| crystal | space group | case | method | remark | result |
|---|---|---|---|---|---|
| [Cu(C₂H₈N₂)₂(H₂O)₂]²⁺ dissolved in water | - | octahedral, doublet, ligand bound by 4 amine N; ligand, in any protonation state: ethylenediamine | B3LYP-D4/C-PCM with no outer waters | - | highest vibrational wavenumber in the harmonic approximation 3847 1/cm |
| alpha-quartz GeO2 | P3121 | N on O's site, in its lowest form at each charge | DFT-HSE06 | not checked against measurements | formation energy change ΔE_form at the VBM for defect charge -1 and a -1.5% hydrostatic change in cell volume 7 meV; formation energy change ΔE_form at the VBM for defect charge -1 and a +1.5% hydrostatic change in cell volume -8 meV; formation energy at -2% (001) biaxial strain relative to the unstrained crystal, charge state -1, Fermi level at the valence band maximum 5 meV; formation energy at +2% (001) biaxial strain relative to the unstrained crystal, charge state -1, Fermi level at the valence band maximum -34 meV; formation energy at -1% strain under [100] uniaxial stress relative to the unstrained crystal, charge state -1, energetically most favourable orientation, Fermi level at the valence band maximum -3 meV; formation energy at +1% strain under [100] uniaxial stress relative to the unstrained crystal, charge state -1, energetically most favourable orientation, Fermi level at the valence band maximum -10 meV |
| reaction cyclo[C(CF3)CHC(CF3)OSiO]* → SiOC(CF3)(CHC(CF3)(O))* on Rh(111) | - | - | harmonic transition-state theory on RPBE//rev-vdW-DF2 | - | 200 °C forward rate constant, log10(k/s⁻¹) 6.9; 300 °C forward rate constant, log10(k/s⁻¹) 7.9; 400 °C forward rate constant, log10(k/s⁻¹) 8.5; 300 °C reverse rate constant, log10(k/s⁻¹) 11.4 |
| amorphous In-Ga-Zn-O (In:Ga:Zn = 5:1:3) | - | O atom (neighbours Ga at 1.80 Å (which has 3 O), Zn at 1.91 Å (4 O), Zn at 1.96 Å (4 O); 2.73 Å from the defect) at an O vacancy holding one H (charge -1; as H on metal; the missing O was bonded to 2 In, 1 Ga and 1 Zn; nearest metals Ga at 2.0 Å, In at 2.2 Å, In at 2.2 Å, Zn at 2.3 Å and In at 3.4 Å) | DFT-r2SCAN | not checked against measurements; a learned potential made the glass; it may ionize in a larger cell; metals trap two of the electrons, and in HSE06 such forms are almost never as stable as charge +1; without the cell's charged background, about 0.2 eV higher per unit of positive charge; with the core hole its sign may differ | initial-state O 1s core-level shift (CLS) from the mean O binding energy in the defect-free film -0.39 eV; change in the atom's initial-state O 1s binding energy on introducing the defect -0.83 eV |
| surface-hydroxylated m-HfO₂(1̄11) (2.3 OH_t and 2.3 OH_br per nm²) | - | surface O atom (bonded to H and 2 Hf; 0.3 Å below the adsorbate-free surface's top heavy atom) beside the adsorbed product of the step O-H* + SiMe3(NMe2) → O-SiMe3* + HNMe2, coverage = 0.76/nm2 | HSE06 ΔSCF on r²SCAN+rVV10 geometries | its lab check passed, but had no case like this; the product may have lower forms | oxygen 1s ionisation energy referred to the adsorbate-free surface's vacuum level after calibration against a single measured line 536.28 eV; ΔBE(O 1s) vs. the substrate peak 1.08 eV |
| bare Mo(110) | - | C atom (bonded to 3 H and N; one of 6 alike) of intact adsorbed ZrCp(NMe2)3, coverage 0.89 per nm² | PBEsol ΔSCF on r²SCAN+rVV10 geometries | its lab check passed, but had no case like this | C 1s core-level binding energy relative to EF (calibrated against one experimental peak) 285.54 eV |
| 4H-SiC | P63mc | Ir on C's site, 4H polytype, quasi-cubic (k) C site, charge +1, no free-carrier scattering, 1e20 defects/cm³ | r²SCAN + T-matrix and Boltzmann transport | this method missed its lab check on dopants that give free carriers | average phonon-defect scattering rate at 2 THz due to the mass difference only 4.9 ns⁻¹; average phonon-defect scattering rate at 3 THz due to the mass difference only 64 ns⁻¹; average phonon-defect scattering rate at 4 THz due to the mass difference only 810 ns⁻¹; average phonon-defect scattering rate at 6 THz due to the mass difference only 140 ns⁻¹; average phonon-defect scattering rate at 8 THz due to the mass difference only 63 ns⁻¹; average phonon-defect scattering rate at 12 THz due to the mass difference only 80 ns⁻¹ |
| oxidative attack of HO₂⁻ on the Si–Si bond of the SiF₃–SiH₃ cluster model of Si in water | - | 3 additional explicit water molecules, 1 M etchant, stepwise oxidation | PBE0-D3(BJ)/SMD//B3LYP-D4 | this method missed its lab check | ΔG‡(25 °C, largest rise from reactants or any earlier minimum) 62.5 kJ mol⁻¹; lg(k/s⁻¹) per bond from Eyring theory at 25 °C and c(etchant) = 1 mol/L 1.8 |
| bixbyite In₂O₃ | - | Hᵢ–Fᵢ pair, charge +1, spin 1/2, about C1 symmetry, nucleus: In with 6 O at 2.10 to 2.22 Å, 2.22 Å from the atom with the most spin | DD-PBE0 on HSE06 geometries | the defect's images may have set the spin's place; the isotropic part lacks core polarization | isotropic part of the ¹¹⁵In hyperfine interaction -223 MHz; anisotropic ¹¹⁵In hyperfine interaction constant b (A∥ = a + 2b) 6.00 MHz |
| clean Ge-terminated Si(001)-(2×1) | - | reaction P (second layer) + Ge (top layer) → P (top layer) + Ge (second layer) (direct exchange between the top two layers; the two bonded atoms swap places directly, with no adatom or vacancy to help), 2.36 nm² slab cell | transition-state theory on r²SCAN+rVV10 | not checked against measurements | lg(k/s⁻¹) at 400 °C -1.1; lg(k/s⁻¹) at 600 °C 2.2; lg(k/s⁻¹) at 800 °C 4.3; lg(k/s⁻¹) at 1000 °C 5.7 |
| gaseous GaBr2I⁺ | - | doublet, cation of: dibromoiodogallium | ωB97X-D3(BJ) | - | charge on the Ga atom from Hirshfeld population analysis (HPA) 0.52 e; least positive Hirshfeld charge at a single Br center 0.04 e; max. Hirshfeld charge on one Br atom 0.09 e; charge on the I atom from Hirshfeld population analysis (HPA) 0.36 e; Hirshfeld ρs(Ga) 0.01; lowest spin population on an individual bromine atom from Hirshfeld analysis 0.00 |
| α-Al₂O₃ | R3̄c, rhombohedral | Hᵢ–N_O pair, charge -1, spin 1/2, about C1 symmetry, nucleus: H with 2 Al at 1.93 to 1.96 Å and 6 O at 2.02 to 2.04 Å, part of the defect and with the most spin | r²SCAN on HSE06 geometries | this charge is never the stable one | isotropic component of the ¹H hyperfine tensor 1444 MHz; ¹H anisotropic hyperfine constant b (A∥ = a + 2b) 8.43 MHz; spin density integrated over the atom's Voronoi cell 0.656 electrons |
| amorphous InGaZnO4 of low density (5.24 g/cm³) | - | O atom (neighbours Ga at 2.00 Å (which has 4 O), Ga at 2.01 Å (5 O), In at 2.18 Å (4 O), In at 2.24 Å (4 O); 3.16 Å from the defect) at an O vacancy (charge +1; the missing O was bonded to 2 In and 2 Zn; nearest metals In at 2.2 Å, Zn at 2.4 Å, In at 2.5 Å, Zn at 2.6 Å and Ga at 3.7 Å) | DFT-r2SCAN | not checked against measurements; a learned potential made the glass; this form is never the stable one in HSE06 | Fermi contact coupling A_iso of ¹⁷O -133 MHz; smallest-magnitude ¹⁷O A-tensor principal component -110 MHz; principal ¹⁷O hyperfine coupling constant of intermediate magnitude -111 MHz; ¹⁷O hyperfine principal value (largest in magnitude) -176 MHz |
| a shorted capacitor of polar (Pca21) Hf0.5Zr0.5O2 (001) between W(110) electrodes | - | 8 cation planes thick, ordered alloy, bcc W strained to fit the film, abrupt single-domain model, polarization counted from cubic fluorite, with 1/2 N added for each outermost cation at its top interface, at the bottom electrode | RPBE on r²SCAN+rVV10 geometries | the same calculation in r2SCAN+rVV10 missed its lab check; includes any change in the interface's bonding | n-type Schottky barrier for P away from the electrode relative to P toward it -0.28 eV |
| reaction TeO₂Br(g) → TeOBr(g) + O(g) | - | - | r²SCAN-D4//ωB97X-D3(BJ) | not checked against measurements | BDE at 0 K 2.66 eV |
| gas-phase dissociative electron attachment e⁻ + GeHMe2Cl → GeMe2Cl⁻ + H | - | - | B2GP-PLYP-D3(BJ)//ωB97X-D3(BJ) | not checked against measurements | thermochemical threshold at 0 K 1.49 eV |
| Ga₂O₃ | C2/m, monoclinic | β-Ga2O3 type, a > c > b, monoclinic angle 104°, pure shear stress on the (001) plane in the [010] direction | RPBE | the same calculation in r2SCAN missed its lab check | τ_ideal (true shear stress, first peak) 1.76 GPa |
| Si₂H₆(a) + F(a) → SiH₃SiH₂(a) + HF(a) on CsCl-type RuSi(110) (Ru/Si-terminated) | - | - | harmonic transition-state theory on RPBE//rev-vdW-DF2 | a bond is so stretched that an adsorbate may be little more than its pieces | log10 of the reverse reaction rate per site in s⁻¹ at unit coverages and 300 °C 6.1 |
| polar orthorhombic (Pca21) ZrO₂ with Ce on 12.5% of the cation sites | - | (001) film, εxx = εyy = 0%, single SQS cell (Zr₂₈Ce₄O₆₄) | r²SCAN+rVV10 | - | average Born effective charge of Ce 5.57 e; average Born effective charge of Zr 5.44 e; average Born effective charge of O -2.73 e |
| B-Ta₂O₅ | - | Ru_Ta, optimal growth conditions for doping, Ru at -1.39 eV and Ta at -8.07 eV on a chemical-potential scale where the pure elements are 0 | r²SCAN with HSE06 band edges | not checked against measurements | formation energy in the +3 charge state with the Fermi level at the valence band maximum -2.16 eV; formation energy in the +2 charge state with the Fermi level at the valence band maximum -1.33 eV; formation energy in the +1 charge state with the Fermi level at the valence band maximum -0.28 eV; formation energy in the 0 charge state with the Fermi level at the valence band maximum 1.07 eV; formation energy in the -1 charge state with the Fermi level at the valence band maximum 3.68 eV; formation energy in the -2 charge state with the Fermi level at the valence band maximum 6.86 eV |
| amorphous oxide of Ga and Zn in the atomic ratio 1:1 | - | Zn atom (neighbours O at 1.93, 1.98 and 2.10 Å; nearest metal Ga at 2.84 Å; 1.86 Å from the defect) at an O vacancy (charge +1; the missing O was bonded to 2 Ga and 2 Zn; nearest metals Zn at 1.9 Å, Ga at 2.0 Å, Ga at 2.5 Å, Zn at 2.6 Å and Zn at 3.1 Å) | LAK on r²SCAN geometries | a learned potential made the glass; this form is never the stable one in HSE06 | site-projected s spin magnetisation (PAW sphere) 0.055 electrons; p component of the local spin magnetization in the PAW sphere 0.053 electrons; d contribution to the atomic spin moment inside the PAW sphere 0.007 electrons |
| initially unpassivated copper (100) surface with iodine adsorbed to an areal density of 3.9 atoms/nm² | - | removal of one surface atom as CuI2(g), lateral cell area of 1.01 nm² | r²SCAN+rVV10 | not checked against measurements; an upper bound | lowest removal energy found among the sites, with any ligands supplied by the surface 5.86 eV |
| the gas-phase dissociation Sn(allyl)2 → Sn(allyl) + allyl | - | - | B2GP-PLYP-D3(BJ)//ωB97X-D3(BJ) | not checked against measurements | BDE at 0 K 1.84 eV |
| hydrogen-passivated silicon (001) 2×1 surface having SB steps with rebonded edge atoms | - | reaction SiHSiH3(g) + H* → SiH2(SiH3)* (insertion in a surface bond) at a surface Si atom that is rebonded to a step, 4.73 nm² slab cell | ωB97M-V//r²SCAN+rVV10 | not checked against measurements; a structure isn't fully relaxed | E(product) − E(separated reactants) -2.83 eV |